tetragonal Co₂HfSi₂ (I4/mmm), +1% (110) biaxial strain / LAK / density of states N(E) averaged over approximately EF ± 0.2 eV: 0.389 states/eV per atom
tetragonal V₅RuSi₂ (P4̄m2), lattice parameters set to V₅RuGe₂ values / optB86b-vdW / density of states N(E) averaged over approximately EF ± 0.2 eV: 0.548 states/eV per atom